Within SOGGA11, V2C in P-31m (remark: without LO-TO splitting) is found to have a top optical phonon of 676 cm⁻¹.